Computed values

According to HSEsol, CdPbGe2P4 [I-4] (remark: doubtful: the cell and its end members may not have kept one structure) has an energy of mixing from CdGeP2 and PbGeP2 in the I-42d structure of 83.55 meV/atom.